Relaxed structures from a DFT study of an adlayer of C2H5 on Al-terminated D023-ZrAl3(110)

They can include metastable forms and reference structures, such as a clean host or a free molecule. Learned potentials proposed many of the starting structures, and made any amorphous part.

A slab (Al66C12H30Zr18), relaxed in rev-vdW-DF2 with the first 48 atoms held:
126
Lattice="12.1265 0 0 -0.2084 12.1247 0 0 0 27.5" pbc="T T F"
Al 6.063 0 6
Al 0.993 1.01 6
Al 8.05 2.021 6
Al 2.979 3.031 6
Al 10.036 4.042 6
Al 4.966 5.052 6
Al -0.104 6.062 6
Al 6.952 7.073 6
Al 1.882 8.083 6
Al 8.938 9.094 6
Al 3.869 10.104 6
Al 10.925 11.114 6
Al 3.529 0.505 7.417
Zr 10.662 1.439 7.417
Zr 5.437 2.602 7.417
Al 0.444 3.537 7.417
Al 7.502 4.546 7.417
Zr 2.508 5.481 7.417
Zr 9.41 6.644 7.417
Al 4.416 7.579 7.417
Al 11.474 8.588 7.417
Zr 6.481 9.523 7.417
Zr 1.256 10.685 7.417
Al 8.389 11.62 7.417
Al 6.063 0 8.834
Al 0.993 1.01 8.834
Al 8.05 2.021 8.834
Al 2.979 3.031 8.834
Al 10.036 4.042 8.834
Al 4.966 5.052 8.834
Al -0.104 6.062 8.834
Al 6.952 7.073 8.834
Al 1.882 8.083 8.834
Al 8.938 9.094 8.834
Al 3.869 10.104 8.834
Al 10.925 11.114 8.834
Zr 3.451 0.581 10.25
Al 10.584 1.516 10.25
Al 5.515 2.525 10.25
Zr 0.522 3.46 10.25
Zr 7.423 4.623 10.25
Al 2.43 5.558 10.25
Al 9.488 6.567 10.25
Zr 4.495 7.502 10.25
Zr 11.396 8.665 10.25
Al 6.403 9.599 10.25
Al 1.334 10.608 10.25
Zr 8.467 11.543 10.25
Al 8.038 2.014 11.524
Al 12.01 6.056 11.524
Al 3.857 10.098 11.524
Al 1.026 1.042 11.746
Al 2.996 3.043 11.661
Al 10.025 4.03 11.692
Al 4.999 5.084 11.746
Al 6.969 7.085 11.661
Al 1.871 8.071 11.692
Al 8.972 9.125 11.746
Al 10.941 11.127 11.661
Al 5.844 12.113 11.692
Zr 10.644 1.423 13.016
Zr 5.446 2.6 13.019
Zr 2.491 5.464 13.017
Zr 9.419 6.642 13.019
Zr 6.464 9.505 13.016
Zr 1.265 10.684 13.019
Al 3.474 0.567 13.39
Al 0.479 3.442 13.404
Al 7.447 4.608 13.389
Al 4.452 7.483 13.406
Al 11.419 8.65 13.388
Al 8.425 11.525 13.405
Al 8.05 2.018 14.135
Al -0.104 6.06 14.135
Al 3.869 10.101 14.135
Al 3.009 3.053 14.409
Al 6.981 7.094 14.409
Al 10.954 11.136 14.409
Al 10.055 4.016 14.551
Al 1.901 8.059 14.551
Al 5.874 12.1 14.551
Al 0.968 1.014 14.753
Al 4.941 5.055 14.753
Al 8.914 9.096 14.752
C 6.062 0.03 16.573
C 10.032 4.071 16.573
C 1.87 8.118 16.573
C 1.249 1.19 16.748
C 5.226 5.222 16.749
C 9.204 9.264 16.747
H 5.029 0.279 16.878
H 8.1 0.755 16.943
H 6.871 2.041 16.91
H 10.21 3.038 16.922
H 9 4.328 16.876
H -0.053 4.784 16.943
H 10.852 6.077 16.912
H 2.087 7.093 16.924
H 0.827 8.334 16.87
H 2.609 10.155 16.909
H 6.04 11.122 16.921
H 2.294 0.924 16.987
H 1.119 2.248 17.037
H 6.281 4.991 16.982
H 5.059 6.272 17.046
H 3.88 8.911 16.951
H 10.258 9.028 16.978
H 9.043 10.316 17.044
C 7.058 0.997 17.221
C 11.033 5.032 17.221
C 2.829 9.119 17.223
H 11.354 0.564 17.33
H 4.458 3.234 17.277
H 3.231 4.518 17.333
H 8.427 7.281 17.281
H 7.206 8.57 17.335
H 0.198 11.36 17.289
C 0.279 0.303 17.54
C 4.292 4.294 17.537
C 8.266 8.342 17.539
H 7.01 0.978 18.323
H 10.985 5.011 18.324
H 2.777 9.099 18.326
H 0.426 0.399 18.629
H 4.439 4.387 18.627
H 8.415 8.438 18.628

A slab (Al66C12H30Zr18), relaxed in rev-vdW-DF2 with the first 48 atoms held:
126
Lattice="12.1265 0 0 -0.2084 12.1247 0 0 0 27.5" pbc="T T F"
Al 6.063 0 6
Al 0.993 1.01 6
Al 8.05 2.021 6
Al 2.979 3.031 6
Al 10.036 4.042 6
Al 4.966 5.052 6
Al -0.104 6.062 6
Al 6.952 7.073 6
Al 1.882 8.083 6
Al 8.938 9.094 6
Al 3.869 10.104 6
Al 10.925 11.114 6
Al 3.529 0.505 7.417
Zr 10.662 1.439 7.417
Zr 5.437 2.602 7.417
Al 0.444 3.537 7.417
Al 7.502 4.546 7.417
Zr 2.508 5.481 7.417
Zr 9.41 6.644 7.417
Al 4.416 7.579 7.417
Al 11.474 8.588 7.417
Zr 6.481 9.523 7.417
Zr 1.256 10.685 7.417
Al 8.389 11.62 7.417
Al 6.063 0 8.834
Al 0.993 1.01 8.834
Al 8.05 2.021 8.834
Al 2.979 3.031 8.834
Al 10.036 4.042 8.834
Al 4.966 5.052 8.834
Al -0.104 6.062 8.834
Al 6.952 7.073 8.834
Al 1.882 8.083 8.834
Al 8.938 9.094 8.834
Al 3.869 10.104 8.834
Al 10.925 11.114 8.834
Zr 3.451 0.581 10.25
Al 10.584 1.516 10.25
Al 5.515 2.525 10.25
Zr 0.522 3.46 10.25
Zr 7.423 4.623 10.25
Al 2.43 5.558 10.25
Al 9.488 6.567 10.25
Zr 4.495 7.502 10.25
Zr 11.396 8.665 10.25
Al 6.403 9.599 10.25
Al 1.334 10.608 10.25
Zr 8.467 11.543 10.25
Al 8.038 2.014 11.524
Al 12.011 6.056 11.524
Al 3.857 10.097 11.524
Al 1.025 1.042 11.745
Al 2.996 3.043 11.661
Al 10.025 4.03 11.692
Al 4.998 5.084 11.745
Al 6.969 7.085 11.661
Al 1.871 8.072 11.692
Al 8.971 9.125 11.745
Al 10.942 11.127 11.661
Al 5.844 12.113 11.693
Zr 10.643 1.424 13.016
Zr 5.446 2.601 13.019
Zr 2.49 5.465 13.016
Zr 9.419 6.643 13.019
Zr 6.463 9.506 13.015
Zr 1.266 10.684 13.019
Al 3.474 0.567 13.391
Al 0.479 3.442 13.407
Al 7.446 4.609 13.39
Al 4.452 7.484 13.406
Al 11.42 8.65 13.389
Al 8.424 11.526 13.406
Al 8.049 2.019 14.137
Al -0.105 6.06 14.137
Al 3.869 10.101 14.136
Al 3.01 3.052 14.409
Al 6.983 7.094 14.409
Al 10.956 11.135 14.408
Al 10.055 4.018 14.553
Al 1.9 8.06 14.552
Al 5.873 12.102 14.552
Al 8.914 9.097 14.749
Al 0.967 1.014 14.751
Al 4.94 5.056 14.751
C 6.041 0.03 16.575
C 10.01 4.079 16.575
C 1.861 8.112 16.574
C 1.235 1.189 16.748
C 5.211 5.237 16.747
C 9.188 9.288 16.744
H 4.991 0.209 16.871
H 6.709 2.09 16.917
H 10.252 3.061 16.93
H 8.96 4.268 16.866
H 10.696 6.135 16.904
H 2.111 7.094 16.922
H 0.81 8.291 16.871
H 2.528 10.171 16.919
H 6.084 11.136 16.923
H 2.272 0.903 16.996
H 8.022 0.89 16.966
H 1.123 2.25 17.035
H 11.996 4.923 16.974
H 6.254 4.969 16.993
H 5.08 6.297 17.032
H 3.842 8.972 16.962
H 10.23 9.017 16.99
H 9.062 10.35 17.023
C 6.963 1.061 17.232
C 10.937 5.107 17.23
C 2.783 9.143 17.231
H 11.323 0.608 17.318
H 4.363 3.285 17.288
H 3.184 4.614 17.316
H 8.335 7.343 17.296
H 7.158 8.675 17.314
H 0.136 11.377 17.275
C 0.241 0.322 17.532
C 4.234 4.354 17.535
C 8.208 8.413 17.536
H 6.906 1.037 18.334
H 10.871 5.095 18.332
H 2.729 9.117 18.334
H 0.385 0.408 18.622
H 4.373 4.453 18.626
H 8.345 8.519 18.626

A slab (Al66C12H30Zr18), relaxed in rev-vdW-DF2 with the first 48 atoms held:
126
Lattice="12.1265 0 0 -0.2084 12.1247 0 0 0 27.5" pbc="T T F"
Al 6.063 0 6
Al 0.993 1.01 6
Al 8.05 2.021 6
Al 2.979 3.031 6
Al 10.036 4.042 6
Al 4.966 5.052 6
Al -0.104 6.062 6
Al 6.952 7.073 6
Al 1.882 8.083 6
Al 8.938 9.094 6
Al 3.869 10.104 6
Al 10.925 11.114 6
Al 3.529 0.505 7.417
Zr 10.662 1.439 7.417
Zr 5.437 2.602 7.417
Al 0.444 3.537 7.417
Al 7.502 4.546 7.417
Zr 2.508 5.481 7.417
Zr 9.41 6.644 7.417
Al 4.416 7.579 7.417
Al 11.474 8.588 7.417
Zr 6.481 9.523 7.417
Zr 1.256 10.685 7.417
Al 8.389 11.62 7.417
Al 6.063 0 8.834
Al 0.993 1.01 8.834
Al 8.05 2.021 8.834
Al 2.979 3.031 8.834
Al 10.036 4.042 8.834
Al 4.966 5.052 8.834
Al -0.104 6.062 8.834
Al 6.952 7.073 8.834
Al 1.882 8.083 8.834
Al 8.938 9.094 8.834
Al 3.869 10.104 8.834
Al 10.925 11.114 8.834
Zr 3.451 0.581 10.25
Al 10.584 1.516 10.25
Al 5.515 2.525 10.25
Zr 0.522 3.46 10.25
Zr 7.423 4.623 10.25
Al 2.43 5.558 10.25
Al 9.488 6.567 10.25
Zr 4.495 7.502 10.25
Zr 11.396 8.665 10.25
Al 6.403 9.599 10.25
Al 1.334 10.608 10.25
Zr 8.467 11.543 10.25
Al 8.038 2.014 11.524
Al 12.01 6.056 11.524
Al 3.857 10.097 11.524
Al 1.026 1.043 11.745
Al 2.996 3.044 11.661
Al 10.025 4.03 11.692
Al 4.998 5.085 11.746
Al 6.969 7.085 11.661
Al 1.871 8.072 11.692
Al 8.971 9.126 11.746
Al 10.941 11.127 11.661
Al 5.844 12.114 11.693
Zr 10.644 1.423 13.015
Zr 5.446 2.603 13.02
Zr 2.49 5.465 13.015
Zr 9.419 6.643 13.02
Zr 6.463 9.507 13.016
Zr 1.265 10.685 13.02
Al 3.473 0.569 13.389
Al 0.479 3.444 13.403
Al 7.446 4.611 13.392
Al 4.451 7.485 13.403
Al 11.418 8.652 13.39
Al 8.424 11.526 13.404
Al 8.051 2.02 14.135
Al -0.103 6.062 14.135
Al 3.87 10.103 14.135
Al 3.009 3.055 14.409
Al 6.981 7.096 14.41
Al 10.954 11.137 14.409
Al 10.054 4.019 14.551
Al 1.9 8.061 14.551
Al 5.873 12.103 14.551
Al 0.966 1.017 14.752
Al 4.938 5.059 14.753
Al 8.911 9.099 14.753
C 6.041 0.044 16.572
C 10.028 4.076 16.572
C 1.863 8.127 16.572
C 1.241 1.202 16.748
C 9.183 9.285 16.749
C 5.199 5.25 16.75
H 4.982 0.174 16.866
H 6.607 2.136 16.903
H 10.294 3.062 16.921
H 8.976 4.242 16.874
H 11.999 4.964 16.946
H 10.67 6.145 16.91
H 2.101 7.108 16.928
H 0.815 8.321 16.866
H 2.557 10.18 16.905
H 6.131 11.166 16.927
H 2.283 0.931 16.993
H 7.976 1.003 16.956
H 1.117 2.263 17.029
H 6.228 4.939 17.007
H 5.114 6.316 17.024
H 3.855 8.965 16.953
H 10.219 8.992 16.997
H 9.08 10.348 17.028
C 6.91 1.124 17.223
C 10.94 5.121 17.222
C 2.799 9.15 17.222
H 11.339 0.596 17.325
H 4.254 3.345 17.3
H 3.142 4.73 17.313
H 8.279 7.36 17.296
H 7.14 8.723 17.321
H 0.172 11.383 17.296
C 0.261 0.328 17.541
C 4.177 4.421 17.539
C 8.182 8.433 17.54
H 6.856 1.102 18.325
H 10.892 5.096 18.325
H 2.744 9.132 18.325
H 0.405 0.429 18.63
H 4.316 4.52 18.629
H 8.326 8.531 18.629

A slab (Al66C12H30Zr18), relaxed in rev-vdW-DF2 with the first 48 atoms held:
126
Lattice="12.1265 0 0 -0.2084 12.1247 0 0 0 27.5" pbc="T T F"
Al 6.063 0 6
Al 0.993 1.01 6
Al 8.05 2.021 6
Al 2.979 3.031 6
Al 10.036 4.042 6
Al 4.966 5.052 6
Al -0.104 6.062 6
Al 6.952 7.073 6
Al 1.882 8.083 6
Al 8.938 9.094 6
Al 3.869 10.104 6
Al 10.925 11.114 6
Al 3.529 0.505 7.417
Zr 10.662 1.439 7.417
Zr 5.437 2.602 7.417
Al 0.444 3.537 7.417
Al 7.502 4.546 7.417
Zr 2.508 5.481 7.417
Zr 9.41 6.644 7.417
Al 4.416 7.579 7.417
Al 11.474 8.588 7.417
Zr 6.481 9.523 7.417
Zr 1.256 10.685 7.417
Al 8.389 11.62 7.417
Al 6.063 0 8.834
Al 0.993 1.01 8.834
Al 8.05 2.021 8.834
Al 2.979 3.031 8.834
Al 10.036 4.042 8.834
Al 4.966 5.052 8.834
Al -0.104 6.062 8.834
Al 6.952 7.073 8.834
Al 1.882 8.083 8.834
Al 8.938 9.094 8.834
Al 3.869 10.104 8.834
Al 10.925 11.114 8.834
Zr 3.451 0.581 10.25
Al 10.584 1.516 10.25
Al 5.515 2.525 10.25
Zr 0.522 3.46 10.25
Zr 7.423 4.623 10.25
Al 2.43 5.558 10.25
Al 9.488 6.567 10.25
Zr 4.495 7.502 10.25
Zr 11.396 8.665 10.25
Al 6.403 9.599 10.25
Al 1.334 10.608 10.25
Zr 8.467 11.543 10.25
Al 8.038 2.015 11.526
Al 12.009 6.056 11.521
Al 3.857 10.097 11.523
Al 1.026 1.041 11.744
Al 2.997 3.044 11.664
Al 10.026 4.029 11.692
Al 4.998 5.086 11.747
Al 6.968 7.085 11.657
Al 1.871 8.073 11.689
Al 8.973 9.123 11.748
Al 10.941 11.126 11.659
Al 5.845 12.113 11.694
Zr 10.646 1.421 13.016
Zr 5.448 2.603 13.025
Zr 2.486 5.467 13.012
Zr 9.417 6.636 13.017
Zr 6.467 9.503 13.021
Zr 1.265 10.684 13.017
Al 3.474 0.569 13.388
Al 0.482 3.44 13.405
Al 7.446 4.608 13.398
Al 4.444 7.493 13.382
Al 11.422 8.646 13.376
Al 8.43 11.521 13.416
Al 8.053 2.016 14.139
Al 12.018 6.061 14.13
Al 3.867 10.105 14.134
Al 3.01 3.056 14.415
Al 6.978 7.097 14.406
Al 10.955 11.133 14.408
Al 1.898 8.059 14.546
Al 10.06 4.014 14.553
Al 5.874 12.098 14.55
Al 4.919 5.068 14.734
Al 0.971 1.011 14.753
Al 8.925 9.087 14.756
C 6.081 0.021 16.573
C 10.097 4.084 16.575
C 1.871 8.126 16.568
C 1.27 1.143 16.749
C 5.248 5.4 16.705
C 9.322 9.138 16.74
H 8.248 0.004 16.906
H 5.201 0.613 16.884
H 7.539 1.63 16.888
H 10.207 3.044 16.93
H 9.097 4.422 16.904
H 0.068 4.651 16.886
H 11.067 6.028 16.876
H 5.858 6.299 16.904
H 1.956 7.085 16.928
H 0.863 8.476 16.861
H 3.964 8.66 16.945
H 10.365 8.803 16.884
H 2.861 10.056 16.891
H 5.7 11.114 16.928
H 2.33 0.92 16.965
H 6.854 3.953 17.044
H 1.093 2.185 17.069
H 4.242 5.639 17.098
H 9.273 10.177 17.107
C 7.358 0.585 17.2
C 11.182 4.973 17.188
H 8.423 7.196 17.221
C 2.949 9.001 17.213
H 0.326 11.26 17.247
H 11.416 0.401 17.337
H 5.234 3.283 17.277
C 5.848 4.188 17.425
H 7.314 8.572 17.421
C 0.356 0.188 17.528
C 8.363 8.251 17.543
H 7.319 0.59 18.303
H 11.16 4.966 18.292
H 2.89 8.999 18.315
H 5.938 4.354 18.512
H 0.511 0.263 18.618
H 8.586 8.272 18.623

A slab (Al66C14H35Zr18), relaxed in rev-vdW-DF2 with the first 48 atoms held:
133
Lattice="12.1265 0 0 -0.2084 12.1247 0 0 0 27.5" pbc="T T F"
Al 6.063 0 6
Al 0.993 1.01 6
Al 8.05 2.021 6
Al 2.979 3.031 6
Al 10.036 4.042 6
Al 4.966 5.052 6
Al -0.104 6.062 6
Al 6.952 7.073 6
Al 1.882 8.083 6
Al 8.938 9.094 6
Al 3.869 10.104 6
Al 10.925 11.114 6
Al 3.529 0.505 7.417
Zr 10.662 1.439 7.417
Zr 5.437 2.602 7.417
Al 0.444 3.537 7.417
Al 7.502 4.546 7.417
Zr 2.508 5.481 7.417
Zr 9.41 6.644 7.417
Al 4.416 7.579 7.417
Al 11.474 8.588 7.417
Zr 6.481 9.523 7.417
Zr 1.256 10.685 7.417
Al 8.389 11.62 7.417
Al 6.063 0 8.834
Al 0.993 1.01 8.834
Al 8.05 2.021 8.834
Al 2.979 3.031 8.834
Al 10.036 4.042 8.834
Al 4.966 5.052 8.834
Al -0.104 6.062 8.834
Al 6.952 7.073 8.834
Al 1.882 8.083 8.834
Al 8.938 9.094 8.834
Al 3.869 10.104 8.834
Al 10.925 11.114 8.834
Zr 3.451 0.581 10.25
Al 10.584 1.516 10.25
Al 5.515 2.525 10.25
Zr 0.522 3.46 10.25
Zr 7.423 4.623 10.25
Al 2.43 5.558 10.25
Al 9.488 6.567 10.25
Zr 4.495 7.502 10.25
Zr 11.396 8.665 10.25
Al 6.403 9.599 10.25
Al 1.334 10.608 10.25
Zr 8.467 11.543 10.25
Al 8.044 2.022 11.529
Al 12.018 6.06 11.526
Al 3.864 10.094 11.518
Al 1.016 1.031 11.731
Al 2.978 3.025 11.725
Al 10.044 4.038 11.696
Al 4.982 5.075 11.692
Al 6.944 7.061 11.689
Al 1.872 8.077 11.689
Al 10.937 11.122 11.65
Al 5.844 12.122 11.707
Al 8.96 9.114 11.754
Zr 10.649 1.417 13.014
Zr 5.456 2.637 13.016
Zr 2.515 5.466 13.019
Zr 9.402 6.64 13.033
Zr 6.459 9.496 13.02
Zr 1.261 10.692 13.01
Al 7.508 4.579 13.308
Al 4.404 7.552 13.291
Al 11.414 8.639 13.391
Al 8.412 11.521 13.399
Al 3.435 0.646 13.454
Al 0.56 3.398 13.476
Al 8.048 2.006 14.142
Al -0.095 6.045 14.131
Al 3.872 10.153 14.125
Al 10.934 11.113 14.382
Al 4.999 5.114 14.491
Al 6.92 7.043 14.502
Al 1.879 8.073 14.533
Al 6.063 0.006 14.565
Al 10.074 4.009 14.555
Al 0.912 0.958 14.804
Al 3.105 3.077 14.816
Al 8.879 9.078 14.773
C 5.821 6.042 16.258
H 6.022 7.107 16.515
C 1.832 8.273 16.55
C 6.044 0.017 16.589
C 10.253 3.974 16.573
H 4.761 5.983 16.591
C 9.216 9.359 16.749
C 0.936 0.784 16.818
C 3.231 3.152 16.828
H 11.013 3.196 16.775
H 7.772 5.23 16.799
H 0.843 8.714 16.774
H 2.93 10.155 16.794
H 5.083 0.473 16.891
H 7.247 1.813 16.949
H 6.457 4.06 16.928
H 11.625 5.655 16.887
H 11.727 11.028 16.919
H 5.803 11.091 16.928
H 8.185 0.306 16.974
H 4.294 3.397 17.015
H 9.312 3.583 16.999
H 2.477 5.199 17.037
H 9.92 6.097 17.025
H 1.824 7.263 16.993
H 3.944 8.705 16.97
H 10.202 8.929 17
H 9.286 10.44 16.959
H 1.906 0.343 17.106
H 10.932 0.364 17.117
C 6.716 5.118 17.087
C 10.642 5.293 17.244
C 2.941 9.118 17.18
C 7.213 0.75 17.251
H 0.892 1.785 17.275
H 3.079 2.162 17.282
H 1.262 3.961 17.348
C 11.709 12.049 17.349
H 7.127 9.13 17.385
C 2.328 4.201 17.483
H 8.097 7.644 17.528
C 8.128 8.74 17.636
H 6.635 5.329 18.166
H 10.721 5.204 18.342
H 2.846 9.191 18.278
H 7.153 0.735 18.354
H 11.755 11.915 18.445
H 2.509 4.294 18.568
H 8.3 8.952 18.706

A slab (Al66C14H35Zr18), relaxed in rev-vdW-DF2 with the first 48 atoms held:
133
Lattice="12.1265 0 0 -0.2084 12.1247 0 0 0 27.5" pbc="T T F"
Al 6.063 0 6
Al 0.993 1.01 6
Al 8.05 2.021 6
Al 2.979 3.031 6
Al 10.036 4.042 6
Al 4.966 5.052 6
Al -0.104 6.062 6
Al 6.952 7.073 6
Al 1.882 8.083 6
Al 8.938 9.094 6
Al 3.869 10.104 6
Al 10.925 11.114 6
Al 3.529 0.505 7.417
Zr 10.662 1.439 7.417
Zr 5.437 2.602 7.417
Al 0.444 3.537 7.417
Al 7.502 4.546 7.417
Zr 2.508 5.481 7.417
Zr 9.41 6.644 7.417
Al 4.416 7.579 7.417
Al 11.474 8.588 7.417
Zr 6.481 9.523 7.417
Zr 1.256 10.685 7.417
Al 8.389 11.62 7.417
Al 6.063 0 8.834
Al 0.993 1.01 8.834
Al 8.05 2.021 8.834
Al 2.979 3.031 8.834
Al 10.036 4.042 8.834
Al 4.966 5.052 8.834
Al -0.104 6.062 8.834
Al 6.952 7.073 8.834
Al 1.882 8.083 8.834
Al 8.938 9.094 8.834
Al 3.869 10.104 8.834
Al 10.925 11.114 8.834
Zr 3.451 0.581 10.25
Al 10.584 1.516 10.25
Al 5.515 2.525 10.25
Zr 0.522 3.46 10.25
Zr 7.423 4.623 10.25
Al 2.43 5.558 10.25
Al 9.488 6.567 10.25
Zr 4.495 7.502 10.25
Zr 11.396 8.665 10.25
Al 6.403 9.599 10.25
Al 1.334 10.608 10.25
Zr 8.467 11.543 10.25
Al 8.044 2.021 11.529
Al 12.018 6.059 11.527
Al 3.864 10.094 11.518
Al 10.937 11.122 11.65
Al 1.015 1.03 11.731
Al 2.978 3.026 11.725
Al 10.043 4.037 11.696
Al 4.983 5.075 11.694
Al 6.945 7.061 11.687
Al 1.871 8.077 11.689
Al 5.844 12.122 11.707
Al 8.96 9.114 11.755
Zr 10.649 1.417 13.014
Zr 5.455 2.637 13.016
Zr 2.514 5.466 13.019
Zr 9.401 6.64 13.033
Zr 6.458 9.496 13.02
Zr 1.26 10.692 13.009
Al 7.506 4.579 13.309
Al 4.403 7.551 13.292
Al 11.414 8.639 13.391
Al 8.411 11.521 13.4
Al 3.433 0.646 13.454
Al 0.559 3.398 13.476
Al 8.046 2.006 14.141
Al -0.096 6.044 14.132
Al 3.871 10.153 14.124
Al 10.933 11.112 14.381
Al 4.998 5.113 14.496
Al 6.92 7.045 14.498
Al 1.879 8.072 14.533
Al 6.062 0.006 14.565
Al 10.073 4.009 14.555
Al 0.91 0.957 14.805
Al 3.103 3.077 14.816
Al 8.878 9.077 14.774
C 5.813 6.035 16.261
H 6.033 7.1 16.506
C 1.832 8.275 16.55
C 6.036 0.022 16.589
C 10.247 3.971 16.574
H 4.756 5.996 16.604
C 0.934 0.776 16.818
C 3.213 3.156 16.829
H 11.016 3.203 16.775
H 7.756 5.189 16.775
H 0.839 8.71 16.773
C 9.212 9.356 16.751
H 2.918 10.165 16.791
H 5.079 0.489 16.887
H 7.256 1.809 16.945
H 11.596 5.67 16.896
H 11.731 11.015 16.909
H 5.785 11.099 16.933
H 8.178 0.293 16.981
H 4.272 3.411 17.024
H 9.31 3.567 16.996
H 6.417 4.054 16.959
H 2.443 5.198 17.029
H 9.886 6.089 17.03
H 1.831 7.266 16.994
H 3.94 8.722 16.971
H 10.195 8.921 17.004
H 9.286 10.436 16.961
H 1.905 0.337 17.105
H 10.931 0.348 17.115
C 6.705 5.108 17.088
C 10.617 5.294 17.249
C 2.935 9.13 17.179
C 7.21 0.747 17.252
H 0.885 1.774 17.279
H 3.066 2.166 17.282
H 1.232 3.952 17.326
C 11.71 12.034 17.345
H 7.12 9.135 17.379
C 2.296 4.199 17.473
H 8.084 7.645 17.527
C 8.119 8.741 17.634
H 6.653 5.343 18.164
H 10.694 5.202 18.347
H 2.838 9.204 18.276
H 7.145 0.739 18.355
H 11.756 11.894 18.439
H 2.463 4.293 18.56
H 8.287 8.953 18.704

A slab (Al66C14H35Zr18), relaxed in rev-vdW-DF2 with the first 48 atoms held:
133
Lattice="12.1265 0 0 -0.2084 12.1247 0 0 0 27.5" pbc="T T F"
Al 6.063 0 6
Al 0.993 1.01 6
Al 8.05 2.021 6
Al 2.979 3.031 6
Al 10.036 4.042 6
Al 4.966 5.052 6
Al -0.104 6.062 6
Al 6.952 7.073 6
Al 1.882 8.083 6
Al 8.938 9.094 6
Al 3.869 10.104 6
Al 10.925 11.114 6
Al 3.529 0.505 7.417
Zr 10.662 1.439 7.417
Zr 5.437 2.602 7.417
Al 0.444 3.537 7.417
Al 7.502 4.546 7.417
Zr 2.508 5.481 7.417
Zr 9.41 6.644 7.417
Al 4.416 7.579 7.417
Al 11.474 8.588 7.417
Zr 6.481 9.523 7.417
Zr 1.256 10.685 7.417
Al 8.389 11.62 7.417
Al 6.063 0 8.834
Al 0.993 1.01 8.834
Al 8.05 2.021 8.834
Al 2.979 3.031 8.834
Al 10.036 4.042 8.834
Al 4.966 5.052 8.834
Al -0.104 6.062 8.834
Al 6.952 7.073 8.834
Al 1.882 8.083 8.834
Al 8.938 9.094 8.834
Al 3.869 10.104 8.834
Al 10.925 11.114 8.834
Zr 3.451 0.581 10.25
Al 10.584 1.516 10.25
Al 5.515 2.525 10.25
Zr 0.522 3.46 10.25
Zr 7.423 4.623 10.25
Al 2.43 5.558 10.25
Al 9.488 6.567 10.25
Zr 4.495 7.502 10.25
Zr 11.396 8.665 10.25
Al 6.403 9.599 10.25
Al 1.334 10.608 10.25
Zr 8.467 11.543 10.25
Al 8.048 2.017 11.522
Al 12.02 6.064 11.523
Al 3.867 10.102 11.524
Al 1.008 1.029 11.731
Al 2.96 3.014 11.732
Al 10.043 4.041 11.7
Al 4.954 5.042 11.652
Al 6.934 7.049 11.732
Al 1.88 8.084 11.688
Al 8.958 9.117 11.73
Al 10.937 11.122 11.653
Al 5.849 12.122 11.701
Zr 10.639 1.427 13.006
Zr 5.444 2.614 13.025
Zr 2.495 5.477 13.009
Zr 9.418 6.663 13.015
Zr 6.471 9.504 13.007
Zr 1.262 10.7 13.025
Al 8.409 11.541 13.333
Al 0.528 3.416 13.444
Al 7.481 4.624 13.357
Al 4.468 7.515 13.389
Al 11.422 8.653 13.388
Al 3.422 0.641 13.519
Al 8.039 2.023 14.127
Al 12.006 6.046 14.132
Al 3.879 10.129 14.131
Al 4.967 5.045 14.378
Al 10.928 11.125 14.384
Al 1.881 8.083 14.513
Al 10.021 4.041 14.557
Al 5.886 12.106 14.556
Al 6.998 7.037 14.713
Al 8.899 9.13 14.702
Al 0.896 0.991 14.803
Al 3.051 3.09 14.809
C 1.868 8.013 16.535
C 9.972 4.009 16.578
C 6.062 11.984 16.569
C 6.751 6.769 16.708
C 9.103 9.553 16.677
C 0.779 0.983 16.82
C 2.953 3.426 16.802
H 4.144 5.267 16.792
H 2.521 7.171 16.827
H 0.848 7.714 16.836
H 9.231 10.637 16.833
H 6.198 10.917 16.812
H 7.212 0.361 16.862
H 9.964 2.953 16.9
H 8.991 4.433 16.865
H 6.56 5.709 16.942
H 4.692 7.477 16.937
H 10.761 0.576 17.006
H 1.992 3.93 16.997
H -0.038 4.333 17.023
H 11.135 5.825 16.965
H 11.181 8.954 17.026
H 3.313 9.596 16.995
H 1.63 10.147 16.963
H 11.564 11.234 16.982
H 4.983 1.524 17.143
H 7.753 6.984 17.124
H 8.1 9.324 17.081
H 3.927 12.097 17.055
H 1.727 0.593 17.227
H 0.686 2.021 17.173
H 5.081 3.802 17.186
H 5.905 8.737 17.166
C 2.278 9.302 17.249
C 11.728 0.158 17.335
C 5.09 0.447 17.342
H 2.927 2.472 17.345
C 4.1 4.29 17.316
C 11.106 4.765 17.272
C 5.695 7.67 17.349
H 10.005 7.671 17.329
C 10.173 8.756 17.422
H 2.236 9.206 18.348
H 11.702 0.104 18.438
H 5.2 0.322 18.433
H 3.998 4.535 18.389
H 11.015 4.752 18.372
H 5.633 7.53 18.442
H 10.193 8.994 18.5
